DFT results

We ran DFT-HSE06 on monoclinic In2Al2BAs2P3 (Cm, No. 8) and found that its energy of formation is -0.3 eV per atom.

We ran DFT-HSE06 on orthorhombic BiVO4 (Pbcn, No. 60) and found that its calculated band gap is 3.9 eV.

When neutral Pt on the Zr site (Pt_{Zr}) (15-fold site) in orthorhombic Zr5Rh2Pt (Fmmm, No. 69) (32-atom cell, from the pure elements) is calculated with PET-OMat-S (machine-learned potential), the defect formation energy is -0.9 eV.

We ran DFT (LDA) on neutral Ga on the Al site (Ga_{Al}) in tetragonal ScTiCu4GaAl (P4/mmm, No. 123) (32-atom cell) and found that its density of states within about 0.4 eV of the Fermi level is 0.320 states/eV per atom.

When Ir-site Pd (Pd_{Ir}) (next to 12 Ir) in hexagonal Ir3Co (P-6m2, No. 187) (1 in 27) is calculated with rMS-RPBEl, the density of states within about 0.4 eV of the Fermi level is 1.083 states/eV per atom, the spin polarisation near the Fermi level is 1.72 %, the net spin moment of the cell is 19.68 μB and the largest spin moment on one atom is 1.957 μB.

When monoclinic Hg2As3Br (110) (C2/c, No. 15) (12.1 Å film) is calculated with HISS (remark: doubtful: it includes the strain energy of another functional's geometry), the surface energy is 0.2 J/m².

When tetragonal VPt8 (I4/mmm, No. 139) is calculated with DFT-r2SCAN, the energy of formation is -0.3 eV per atom.

We ran DFT (LDA) on orthorhombic Y2Ni2Sn (010) (Immm, No. 71) (11.1 Å film) and found that its calculated band gap is 0.0 eV.

We ran MACE-MPA-0 (machine-learned potential) on Al-site Sn (Sn_{Al}) in tetragonal Co3Al2Si (P4/mmm, No. 123) (1 in 8) and found that its substitution energy is 1.9 eV.

When Sr-site K (K_{Sr}) in rhombohedral BaSrNCl (R3m, No. 160) (1 in 7) is calculated with DFT-PBEsol, the net spin moment of the cell is 1 μB and the largest spin moment on one atom is 0.204 μB.

When a (110) thin film of Mg2YAg (about 7 Å thick, with Cd for the outermost Mg) is calculated with optPBE-vdW, the work function is 3.8 eV.

We ran DFT-r2SCAN on a neutral Pb vacancy defect (Vac_{Pb}) in orthorhombic Pb2CdS3 (Immm, No. 71) (30-atom cell, from the pure elements) and found that its defect formation energy is 2.3 eV.

When trigonal SrLaIr2Ga2 (11-20) (P-3m1, No. 164) (8.6 Å film) is calculated with DFT-PBEsol, the work function is 3.2 eV.

We ran BLYP+D3(BJ) on Cd-site Cu (Cu_{Cd}) (site 2 of 2) in triclinic Cd2B2O5 (P-1, No. 2) (1 in 8) and found that its calculated gap between filled and empty levels is 0.663 eV.

When orthorhombic ScAgSe2 (100) (P212121, No. 19) (6.0 Å film) is calculated with DFT-HSE06, the ionization potential is 5.8 eV.

We ran DFT-r2SCAN on the (11-20) surface of PtNi2Cu3 (P-6m2) (5.2 Å film) and found that its surface energy is 1.9 J/m².